Relaxed structures from a DFT study of a Ga dangling bond (backed by three N) near the interface of SiO2 on the polar faces of GaN

They can include metastable forms and reference structures, such as a clean host or a free molecule. Learned potentials proposed many of the starting structures, and made any amorphous part.

A reaction's end (Ga79H8N76O73Si33, net moment 1 μB), relaxed in r2SCAN:
269
Lattice="11.4786 0 0 -0.4415 11.4701 0 0.483 -0.349 25.1699" pbc="T T T"
N 2.292 8.879 0.436
N 8.451 7.222 0.507
N 4.586 11.135 0.593
N 9.374 4.205 0.697
N 6.24 4.903 0.741
N 3.213 5.758 0.711
N 0.11 6.505 0.71
N 5.402 8.033 0.682
N 1.882 0.488 0.84
N 1.002 3.494 0.845
N 10.701 9.585 0.824
N 7.715 10.374 0.835
N 10.306 1.21 0.901
N 7.19 1.947 0.889
N 4.1 2.746 0.955
Ga 4.065 9.371 1.214
Ga 3.712 0.906 1.341
Ga 8.006 5.453 1.265
Ga 1.871 7.087 1.262
Ga 10.245 7.757 1.252
Ga 7.191 8.569 1.32
Ga 1.018 10.118 1.318
Ga 6.752 0.134 1.374
Ga 8.97 2.453 1.432
Ga 2.755 4.02 1.433
Ga 11.115 4.764 1.359
Ga 4.989 6.224 1.367
Ga 0.556 1.728 1.495
Ga 5.871 3.206 1.517
Ga 9.446 10.91 1.489
N 1.89 7.064 3.246
N 10.245 7.792 3.242
N 4.083 9.335 3.213
N 6.746 0.138 3.333
N 3.671 0.909 3.32
N 11.14 4.743 3.319
N 8.052 5.512 3.254
N 4.977 6.272 3.308
N 7.184 8.553 3.271
N 1.014 10.089 3.278
N 0.576 1.697 3.415
N 8.945 2.455 3.384
N 5.86 3.207 3.431
N 2.759 3.997 3.366
N 9.411 10.863 3.411
Ga 3.208 5.79 3.947
Ga 0.114 6.541 3.905
Ga 8.499 7.278 3.932
Ga 5.408 8.066 3.913
Ga 2.341 8.833 3.927
Ga 10.734 9.558 3.942
Ga 4.538 11.098 3.949
Ga 1.907 0.396 3.959
Ga 10.282 1.187 4.019
Ga 7.184 1.915 4.002
Ga 4.077 2.695 3.996
Ga 0.992 3.492 3.994
Ga 9.368 4.257 3.96
Ga 6.308 5.013 3.975
Ga 7.628 10.332 3.965
N 1.892 0.394 5.911
N 7.17 1.925 5.937
N 4.073 2.701 5.947
N 0.993 3.473 5.928
N 9.369 4.255 5.912
N 6.3 5.013 5.923
N 3.222 5.775 5.899
N 0.126 6.535 5.885
N 8.501 7.287 5.896
N 5.424 8.059 5.881
N 2.344 8.837 5.891
N 10.742 9.567 5.896
N 7.63 10.333 5.918
N 4.542 11.103 5.907
N 10.283 1.173 5.965
Ga 8.934 2.459 6.531
Ga 5.855 3.224 6.549
Ga 2.748 4 6.549
Ga 11.145 4.742 6.527
Ga 1.905 7.053 6.515
Ga 10.263 7.803 6.533
Ga 9.408 10.829 6.54
Ga 6.749 0.137 6.565
Ga 3.65 0.897 6.556
Ga 0.591 1.68 6.563
Ga 8.049 5.519 6.586
Ga 4.984 6.287 6.566
Ga 7.181 8.557 6.567
Ga 4.115 9.324 6.556
Ga 1.01 10.095 6.566
N 6.763 0.14 8.514
N 3.643 0.895 8.504
N 0.604 1.673 8.522
N 8.92 2.454 8.458
N 5.843 3.229 8.496
N 2.719 4.004 8.497
N 11.143 4.723 8.479
N 4.99 6.281 8.531
N 1.931 7.056 8.467
N 10.258 7.803 8.495
N 7.191 8.559 8.527
N 4.136 9.322 8.509
N 1.012 10.105 8.542
N 9.435 10.813 8.489
N 8.033 5.512 8.551
Ga 10.265 1.174 9.015
Ga 0.141 6.527 8.984
Ga 7.161 1.944 9.128
Ga 4.055 2.714 9.06
Ga 9.369 4.218 9.118
Ga 3.239 5.752 9.141
Ga 2.371 8.853 9.124
Ga 1.909 0.403 9.23
Ga 0.974 3.457 9.185
Ga 6.262 4.986 9.228
Ga 8.498 7.29 9.196
Ga 5.443 8.053 9.237
Ga 10.749 9.553 9.205
Ga 7.669 10.344 9.158
Ga 4.547 11.111 9.155
N 10.231 1.183 10.892
N 3.982 2.759 10.944
N 0.211 6.525 10.893
N 7.131 1.961 11.076
N 9.365 4.204 11.051
N 3.235 5.752 11.133
N 2.389 8.849 11.079
N 7.739 10.365 11.102
N 4.545 11.146 11.091
N 0.898 3.426 11.208
N 6.208 4.947 11.237
N 8.517 7.259 11.181
N 5.492 8.046 11.198
N 10.788 9.492 11.247
N 1.928 0.404 11.296
Ga 1.94 7.067 11.377
Ga 11.099 4.819 11.62
Ga 6.784 0.153 11.682
Ga 3.771 1.023 11.725
Ga 0.429 1.56 11.713
Ga 8.919 2.414 11.667
Ga 5.719 3.111 11.722
Ga 8.01 5.435 11.737
Ga 10.329 7.625 11.685
Ga 9.524 10.906 11.677
Ga 2.713 3.961 11.803
Ga 7.25 8.617 11.865
Ga 4.162 9.362 11.901
Ga 1.093 10.04 11.94
Ga 4.963 6.306 11.951
O 10.673 6.006 13.086
O 10.971 0.329 13.185
O 4.871 2.028 13.198
H 2.713 3.903 13.325
O 6.706 -0.101 13.442
O 8.975 2.017 13.437
O 8.192 5.187 13.514
O 7.429 8.956 13.653
O 1.371 9.643 13.687
O 4.864 6.385 13.779
Si 9.576 5.547 14.223
Si 9.834 0.93 14.256
Si 7.09 10.367 14.386
Si 4.952 2.361 14.808
O 8.517 11.121 14.757
O 6.034 3.587 14.89
O 3.043 7.943 14.867
Si 2.344 9.41 14.945
O 10.142 4.282 15.031
O 3.538 10.532 14.952
Si 3.956 6.624 15.09
O 2.908 5.369 15.217
O 9.474 6.86 15.157
H 0.59 6.245 15.343
O 3.496 2.807 15.36
O 10.584 1.678 15.477
O 5.42 1.124 15.72
O 0.989 3.473 15.67
O 6.105 10.198 15.678
Si 2.513 3.962 15.913
Si 10.9 3.196 15.953
O 7.303 5.824 15.999
Si 4.724 11.005 15.959
Si 6.756 4.282 16.166
N 0.551 6.793 16.191
O 1.583 9.586 16.349
Si 8.443 6.948 16.381
O 4.755 6.761 16.535
O 7.911 3.294 16.703
H 1.415 6.615 16.683
O 8.145 8.521 16.654
H 11.287 6.424 16.77
O 10.502 9.822 16.861
O 5.612 4.416 17.314
O 10.364 3.332 17.493
O 2.626 4.16 17.489
Si 0.504 9.598 17.521
Si 9.014 9.631 17.481
O 4.242 10.751 17.483
O 8.12 10.97 17.671
O 9.108 6.439 17.777
Si 5.273 5.918 17.852
Si 8.825 3.192 18.05
O 0.562 8.274 18.475
O 0.883 10.87 18.486
O 6.619 6.427 18.657
O 8.566 1.812 18.829
Si 2.754 4.868 18.917
O 4.081 5.809 18.931
Si 4.876 -0.198 19.005
Si 8.008 0.304 18.983
Si 8.16 5.971 19.02
O 9.341 9.168 19.006
O 6.416 0.267 19.126
O 8.372 4.364 19.084
O 1.475 5.823 19.198
O 3.98 1.137 19.254
Si 1.041 7.311 19.681
O 2.889 3.635 19.927
Si 1.185 -0.147 20.039
O 4.035 10.042 20.012
O 1.655 1.379 20.318
Si 3.13 2.081 20.275
O 2.357 7.972 20.342
Si 9.425 10.089 20.347
O 8.138 11.062 20.331
O 8.65 6.631 20.401
O 10.683 11.095 20.46
O 11.278 7.105 20.721
Si 2.894 9.369 20.963
O 1.653 10.403 21.005
Si 9.79 7.357 21.298
O 9.501 8.943 21.47
O 3.985 2.2 21.639
O 5.359 0.046 22.319
O 3.266 9 22.509
Si 4.838 1.483 22.79
O 9.644 6.742 22.813
O 5.753 8.967 23.395
O 4.915 4.481 23.502
O 11.061 4.603 23.538
O 1.131 7.663 23.498
O 6.046 2.248 23.567
O 9.773 2.242 23.612
O 8.36 4.425 23.629
O 2.324 5.055 23.551
O 1.115 1.218 23.728
O 6.97 6.571 23.652
O 7.787 -0.237 23.795
O 4.273 6.924 23.791
O 8.333 8.645 23.82
Si 2.28 8.732 23.789
Ga 5.599 10.705 23.768
O 9.912 10.666 23.816
O 3.693 1.039 23.925
Ga 0.761 5.915 23.918
Si 8.524 7.058 23.936
O 1.602 10.22 23.873
Si 9.789 3.781 24.041
Ga 6.6 4.015 23.961
Ga 10.851 0.908 24.096
Si 3.772 5.397 24.083
Si 5.733 7.57 24.081
Si 2.301 0.298 24.25
Si 8.446 10.18 24.233
H 7.645 1.568 25.032
H 1.493 3.091 24.991
H 11.131 9.358 24.977
H 4.662 2.424 25.11

A reaction's end (Ga79H8N76O73Si33, net moment 1 μB), relaxed in r2SCAN:
269
Lattice="11.4786 0 0 -0.4415 11.4701 0 0.483 -0.349 25.1699" pbc="T T T"
N 2.293 8.879 0.437
N 8.451 7.225 0.51
N 4.587 11.136 0.595
N 9.375 4.206 0.698
N 6.241 4.904 0.742
N 3.214 5.759 0.713
N 0.111 6.505 0.712
N 5.402 8.035 0.685
N 1.882 0.488 0.842
N 1.003 3.494 0.847
N 10.702 9.586 0.824
N 7.715 10.376 0.836
N 10.308 1.211 0.902
N 7.191 1.949 0.89
N 4.102 2.746 0.957
Ga 4.065 9.373 1.217
Ga 3.712 0.907 1.343
Ga 8.007 5.454 1.267
Ga 1.872 7.087 1.264
Ga 10.246 7.758 1.254
Ga 7.191 8.571 1.323
Ga 1.019 10.117 1.32
Ga 6.753 0.136 1.377
Ga 8.971 2.454 1.434
Ga 2.756 4.02 1.434
Ga 11.116 4.764 1.361
Ga 4.99 6.224 1.369
Ga 0.557 1.728 1.497
Ga 5.872 3.207 1.519
Ga 9.447 10.912 1.491
N 1.892 7.065 3.248
N 10.247 7.793 3.244
N 4.085 9.336 3.215
N 6.748 0.139 3.335
N 3.673 0.91 3.322
N 11.142 4.744 3.32
N 8.054 5.513 3.255
N 4.98 6.273 3.309
N 7.186 8.554 3.273
N 1.016 10.09 3.279
N 0.578 1.698 3.416
N 8.948 2.457 3.385
N 5.863 3.208 3.432
N 2.761 3.997 3.368
N 9.413 10.864 3.413
Ga 3.21 5.79 3.949
Ga 0.116 6.542 3.907
Ga 8.501 7.279 3.934
Ga 5.41 8.067 3.915
Ga 2.343 8.834 3.928
Ga 10.736 9.559 3.944
Ga 1.909 0.397 3.961
Ga 10.284 1.188 4.022
Ga 7.186 1.917 4.005
Ga 4.079 2.696 3.998
Ga 0.995 3.493 3.996
Ga 9.37 4.258 3.962
Ga 6.31 5.014 3.977
Ga 7.63 10.333 3.967
Ga 4.54 11.1 3.951
N 1.894 0.395 5.913
N 7.174 1.927 5.939
N 4.076 2.703 5.948
N 0.996 3.474 5.929
N 9.372 4.256 5.914
N 6.304 5.014 5.924
N 3.226 5.776 5.9
N 0.129 6.536 5.886
N 8.504 7.288 5.898
N 5.427 8.06 5.882
N 2.347 8.839 5.891
N 10.745 9.569 5.897
N 7.634 10.334 5.919
N 4.545 11.105 5.908
N 10.286 1.175 5.967
Ga 8.938 2.46 6.536
Ga 11.148 4.742 6.529
Ga 1.909 7.053 6.515
Ga 10.266 7.805 6.534
Ga 9.411 10.831 6.543
Ga 6.752 0.138 6.567
Ga 3.653 0.898 6.558
Ga 0.594 1.681 6.566
Ga 5.858 3.225 6.551
Ga 2.752 4 6.55
Ga 8.053 5.52 6.588
Ga 4.988 6.287 6.567
Ga 7.184 8.559 6.569
Ga 4.118 9.325 6.557
Ga 1.013 10.096 6.568
N 6.767 0.14 8.516
N 3.647 0.896 8.505
N 0.608 1.675 8.525
N 8.925 2.456 8.463
N 5.848 3.231 8.496
N 2.723 4.005 8.497
N 11.147 4.723 8.481
N 4.997 6.281 8.532
N 1.937 7.056 8.466
N 10.263 7.805 8.494
N 7.196 8.561 8.528
N 4.14 9.323 8.508
N 1.016 10.106 8.544
N 9.439 10.816 8.492
N 8.039 5.511 8.553
Ga 10.27 1.176 9.02
Ga 0.146 6.527 8.981
Ga 7.165 1.944 9.13
Ga 4.06 2.715 9.061
Ga 9.375 4.219 9.127
Ga 3.244 5.752 9.141
Ga 2.375 8.854 9.124
Ga 1.913 0.404 9.234
Ga 0.979 3.459 9.188
Ga 6.269 4.986 9.232
Ga 8.503 7.291 9.195
Ga 5.447 8.055 9.236
Ga 10.751 9.555 9.206
Ga 7.673 10.345 9.162
Ga 4.551 11.113 9.155
N 10.237 1.185 10.898
N 3.989 2.759 10.943
N 0.218 6.526 10.887
N 7.134 1.96 11.077
N 9.372 4.205 11.065
N 3.241 5.752 11.132
N 2.393 8.849 11.079
N 7.744 10.365 11.106
N 4.548 11.147 11.088
N 0.904 3.429 11.212
N 6.219 4.947 11.241
N 8.523 7.26 11.175
N 5.495 8.048 11.195
N 10.791 9.493 11.247
N 1.932 0.406 11.302
Ga 1.946 7.066 11.375
Ga 11.109 4.825 11.625
Ga 6.787 0.153 11.686
Ga 3.777 1.026 11.728
Ga 0.433 1.564 11.721
Ga 8.921 2.412 11.673
Ga 5.724 3.11 11.725
Ga 8.019 5.44 11.747
Ga 10.335 7.624 11.682
Ga 9.527 10.909 11.684
Ga 2.721 3.96 11.805
Ga 4.971 6.306 11.945
Ga 7.254 8.613 11.863
Ga 4.167 9.365 11.899
Ga 1.096 10.039 11.934
O 10.691 6.038 13.083
O 10.956 0.324 13.197
O 4.876 2.02 13.197
H 2.737 3.89 13.324
O 6.679 -0.145 13.439
O 8.932 1.979 13.433
O 8.213 5.238 13.527
O 7.426 8.927 13.655
O 1.356 9.63 13.685
O 4.884 6.385 13.77
Si 9.616 5.543 14.228
Si 9.807 0.915 14.266
Si 7.075 10.337 14.386
Si 4.954 2.358 14.81
O 3.022 7.908 14.832
O 8.498 11.094 14.758
O 6.052 3.576 14.876
Si 2.339 9.379 14.932
O 10.164 4.226 14.952
O 3.504 10.517 14.993
Si 3.958 6.6 15.073
O 2.932 5.34 15.191
O 9.545 6.831 15.209
O 3.515 2.812 15.374
O 10.53 1.659 15.5
H 0.416 6.739 15.522
O 1.017 3.326 15.617
O 5.421 1.108 15.71
O 6.084 10.169 15.677
Si 10.918 3.183 15.929
Si 2.482 3.953 15.898
O 7.318 5.827 15.992
Si 4.718 10.995 15.967
Si 6.765 4.283 16.15
O 1.526 9.429 16.326
N 0.564 6.181 16.354
Si 8.457 6.94 16.386
O 4.754 6.764 16.517
O 8.155 8.52 16.626
O 7.92 3.3 16.692
H 1.389 6.572 16.787
O 10.5 9.826 16.879
H 11.279 6.401 16.979
O 5.615 4.419 17.291
O 10.375 3.356 17.468
O 2.588 4.145 17.479
Si 0.499 9.586 17.536
Si 8.999 9.63 17.475
O 4.246 10.747 17.496
O 8.108 10.969 17.663
Si 5.266 5.916 17.834
O 9.098 6.459 17.8
Si 8.843 3.201 18.031
O 0.527 8.244 18.465
O 0.941 10.848 18.473
O 6.606 6.419 18.655
O 8.586 1.817 18.808
Si 2.74 4.858 18.898
O 4.063 5.806 18.9
Si 4.888 -0.199 19.015
Si 8.016 0.316 18.976
Si 8.146 5.969 19.028
O 9.309 9.154 18.999
O 6.425 0.278 19.131
O 8.376 4.363 19.074
O 1.471 5.814 19.222
O 3.986 1.13 19.265
Si 1.028 7.301 19.688
O 2.902 3.635 19.918
Si 1.204 -0.148 20.023
O 4.05 10.036 20.019
O 1.649 1.386 20.291
Si 3.13 2.083 20.271
O 2.337 7.993 20.327
Si 9.422 10.082 20.333
O 8.154 11.078 20.324
O 8.632 6.625 20.414
O 10.699 11.067 20.41
O 11.265 7.101 20.727
Si 2.899 9.374 20.963
O 1.673 10.427 21.01
Si 9.777 7.354 21.302
O 9.495 8.944 21.464
O 3.968 2.196 21.646
O 5.356 0.047 22.32
O 3.264 8.991 22.506
Si 4.833 1.483 22.792
O 9.64 6.745 22.819
O 5.749 8.969 23.398
O 4.916 4.484 23.501
O 11.06 4.605 23.537
O 1.131 7.662 23.5
O 6.043 2.249 23.564
O 9.775 2.243 23.612
O 8.359 4.423 23.629
O 2.324 5.055 23.554
O 1.116 1.216 23.726
O 6.968 6.573 23.656
O 7.787 -0.234 23.795
O 4.272 6.926 23.794
O 8.331 8.648 23.821
Si 2.282 8.729 23.79
Ga 5.599 10.708 23.771
O 9.912 10.668 23.814
O 3.694 1.039 23.931
Ga 0.761 5.914 23.92
Si 8.521 7.062 23.941
O 1.607 10.218 23.872
Si 9.789 3.782 24.042
Ga 6.599 4.015 23.962
Ga 10.852 0.909 24.099
Si 3.773 5.398 24.085
Si 5.731 7.572 24.084
Si 8.446 10.183 24.234
Si 2.302 0.297 24.251
H 7.647 1.569 25.033
H 1.495 3.092 24.993
H 11.132 9.358 24.977
H 4.664 2.423 25.111

A reaction's end (Ga79H8N76O73Si33, net moment 1 μB), relaxed in r2SCAN:
269
Lattice="11.4786 0 0 -0.4415 11.4701 0 0.483 -0.349 25.1699" pbc="T T T"
N 2.296 8.897 0.423
N 8.458 7.254 0.503
N 4.597 11.162 0.584
N 9.379 4.232 0.687
N 6.249 4.932 0.728
N 3.221 5.785 0.705
N 0.113 6.527 0.708
N 5.412 8.064 0.673
N 1.889 0.51 0.837
N 1.011 3.522 0.835
N 10.71 9.614 0.813
N 7.724 10.401 0.821
N 10.316 1.236 0.889
N 7.198 1.974 0.875
N 4.113 2.777 0.948
Ga 10.254 7.787 1.244
Ga 4.072 9.399 1.201
Ga 3.724 0.935 1.328
Ga 8.014 5.482 1.256
Ga 1.877 7.111 1.251
Ga 7.198 8.6 1.315
Ga 1.028 10.14 1.312
Ga 6.761 0.163 1.365
Ga 8.977 2.48 1.418
Ga 2.765 4.048 1.425
Ga 11.12 4.788 1.353
Ga 4.999 6.253 1.357
Ga 0.565 1.757 1.482
Ga 5.884 3.237 1.508
Ga 9.455 10.938 1.478
N 8.064 5.55 3.246
N 1.9 7.102 3.232
N 10.254 7.834 3.235
N 4.094 9.372 3.203
N 6.758 0.176 3.327
N 3.688 0.946 3.308
N 11.149 4.78 3.31
N 4.992 6.311 3.298
N 7.194 8.592 3.267
N 1.025 10.125 3.271
N 0.589 1.737 3.399
N 8.956 2.492 3.367
N 5.879 3.246 3.42
N 2.774 4.035 3.357
N 9.422 10.901 3.4
Ga 1.921 0.437 3.941
Ga 3.22 5.832 3.933
Ga 0.124 6.581 3.889
Ga 8.511 7.316 3.925
Ga 5.417 8.105 3.907
Ga 2.353 8.869 3.916
Ga 10.744 9.599 3.939
Ga 4.55 11.135 3.942
Ga 10.294 1.228 4.003
Ga 7.201 1.955 3.998
Ga 4.096 2.734 3.981
Ga 1.006 3.531 3.983
Ga 9.377 4.29 3.952
Ga 6.32 5.052 3.968
Ga 7.641 10.373 3.957
N 1.911 0.446 5.887
N 10.299 1.225 5.941
N 7.195 1.972 5.934
N 4.101 2.751 5.928
N 1.011 3.524 5.913
N 9.378 4.293 5.904
N 6.313 5.059 5.917
N 3.237 5.835 5.881
N 0.135 6.587 5.863
N 8.513 7.332 5.893
N 5.434 8.107 5.88
N 2.36 8.88 5.88
N 10.753 9.622 5.896
N 7.646 10.382 5.912
N 4.556 11.146 5.907
Ga 3.663 0.955 6.536
Ga 0.603 1.726 6.546
Ga 8.961 2.496 6.547
Ga 5.88 3.269 6.549
Ga 2.777 4.056 6.519
Ga 11.155 4.795 6.506
Ga 1.908 7.096 6.505
Ga 10.278 7.851 6.523
Ga 1.036 10.15 6.542
Ga 9.42 10.899 6.536
Ga 6.766 0.189 6.556
Ga 8.065 5.558 6.577
Ga 4.996 6.33 6.561
Ga 7.194 8.609 6.55
Ga 4.122 9.369 6.556
N 2.773 4.083 8.447
N 11.149 4.788 8.443
N 6.78 0.198 8.508
N 3.663 0.971 8.482
N 0.63 1.728 8.486
N 8.959 2.487 8.478
N 5.886 3.28 8.499
N 8.051 5.554 8.546
N 5.009 6.331 8.533
N 1.919 7.104 8.454
N 10.267 7.868 8.492
N 7.198 8.62 8.517
N 4.136 9.371 8.534
N 1.05 10.17 8.508
N 9.437 10.908 8.483
Ga 4.083 2.79 9.041
Ga 0.146 6.569 9.008
Ga 10.328 1.245 9.102
Ga 7.201 1.994 9.148
Ga 1.022 3.531 9.102
Ga 9.396 4.255 9.123
Ga 2.344 8.874 9.122
Ga 10.77 9.662 9.118
Ga 4.56 11.198 9.101
Ga 1.927 0.477 9.227
Ga 6.286 5.036 9.238
Ga 3.235 5.832 9.158
Ga 8.493 7.336 9.151
Ga 5.467 8.089 9.203
Ga 7.683 10.405 9.161
N 4.035 2.837 10.927
N 0.14 6.593 10.93
N 10.366 1.254 10.995
N 1.001 3.564 11.013
N 9.384 4.22 11.05
N 7.172 1.993 11.106
N 3.232 5.867 11.105
N 2.374 8.873 11.096
N 10.826 9.627 11.111
N 7.74 10.416 11.097
N 4.552 11.217 11.065
N 1.971 0.479 11.247
N 8.496 7.33 11.16
N 5.485 8.109 11.234
N 6.25 5.02 11.265
Ga 10.295 7.842 11.384
Ga 4.147 9.423 11.476
Ga 11.148 4.805 11.589
Ga 6.807 0.199 11.725
Ga 3.769 1.112 11.709
Ga 8.989 2.421 11.733
Ga 5.762 3.165 11.718
Ga 2.734 4.062 11.734
Ga 1.871 7.087 11.651
Ga 9.526 10.968 11.698
Ga 0.58 1.802 11.844
Ga 8.08 5.479 11.756
Ga 7.263 8.691 11.899
Ga 1.087 10.155 11.891
Ga 4.938 6.326 11.961
O 4.892 2.035 13.176
H 2.728 4.036 13.263
O 11.032 5.361 13.327
H 0.645 2.044 13.361
O 6.043 11.144 13.404
O 10.126 11.213 13.4
O 8.907 1.838 13.456
O 8.364 5.245 13.511
N 1.342 6.888 13.504
O 1.396 9.639 13.622
O 7.402 8.918 13.704
O 4.756 6.347 13.798
H 0.666 7.501 13.948
H 1.634 6.143 14.14
Si 9.677 0.718 14.348
Si 9.753 5.299 14.308
Si 6.92 10.283 14.455
Si 4.946 2.374 14.787
O 6.09 3.543 14.883
O 3.126 8.031 14.936
Si 2.304 9.451 14.933
O 3.391 10.649 14.953
O 8.149 11.181 15.034
O 9.911 4.012 15.247
Si 3.94 6.629 15.16
O 3.484 2.882 15.271
O 9.764 6.639 15.26
O 2.783 5.442 15.359
O 10.581 1.467 15.486
O 5.373 1.125 15.712
O 5.873 10.063 15.693
O 0.917 3.436 15.76
Si 2.452 3.935 15.938
Si 10.851 2.971 16.03
O 7.453 5.684 16.011
Si 4.603 11.025 15.976
Si 6.817 4.18 16.193
O 1.421 9.462 16.269
Si 8.618 6.783 16.398
O 4.8 6.717 16.558
O 8.228 8.356 16.597
O 7.854 3.11 16.805
O 10.423 9.847 16.886
O 5.627 4.361 17.286
O 2.683 4.005 17.511
Si 8.943 9.529 17.48
Si 0.424 9.566 17.513
O 4.086 10.788 17.485
O 10.348 3.045 17.592
O 7.964 10.797 17.724
Si 5.295 5.84 17.867
O 9.17 6.33 17.855
Si 8.799 3.017 18.129
O 0.476 8.162 18.343
O 0.891 10.789 18.489
O 6.643 6.318 18.677
O 8.499 1.655 18.93
Si 2.738 4.801 18.899
O 4.082 5.719 18.927
Si 4.763 -0.206 19.016
Si 7.905 0.161 19.036
O 9.297 9.052 18.998
O 8.385 4.241 19.126
O 1.454 5.768 19.079
Si 8.18 5.852 19.055
O 6.315 0.182 19.159
O 3.915 1.155 19.267
Si 0.982 7.233 19.575
Si 1.111 -0.202 20.035
O 2.781 3.616 19.976
O 3.899 10.036 20.003
O 2.275 7.935 20.244
O 1.599 1.313 20.341
Si 3.053 2.064 20.305
Si 9.372 9.993 20.326
O 8.63 6.525 20.448
O 8.032 10.888 20.37
O 10.583 11.066 20.36
O 11.255 7.007 20.654
Si 2.782 9.311 20.932
O 1.511 10.31 21.024
Si 9.794 7.277 21.289
O 9.543 8.87 21.457
O 3.927 2.192 21.656
O 5.343 0.06 22.311
O 3.211 8.931 22.456
Si 4.83 1.498 22.785
O 9.666 6.729 22.833
O 5.736 8.991 23.381
O 6.049 2.267 23.537
O 4.914 4.494 23.497
O 11.078 4.599 23.529
O 2.326 5.093 23.545
O 1.087 7.691 23.516
O 9.776 2.254 23.607
O 8.363 4.432 23.615
O 6.981 6.597 23.645
O 1.129 1.233 23.717
O 7.795 -0.215 23.779
O 4.287 6.942 23.786
Si 2.266 8.735 23.778
O 8.342 8.669 23.798
Ga 5.608 10.731 23.756
O 9.922 10.687 23.797
O 3.709 1.062 23.945
Ga 6.603 4.033 23.947
Ga 0.752 5.931 23.916
Si 8.535 7.084 23.933
O 1.641 10.243 23.857
Si 9.793 3.795 24.031
Ga 10.863 0.927 24.085
Si 3.778 5.42 24.077
Si 5.742 7.595 24.071
Si 2.315 0.319 24.249
Si 8.455 10.204 24.218
H 7.654 1.593 25.018
H 1.503 3.125 24.981
H 11.14 9.382 24.965
H 4.671 2.456 25.103
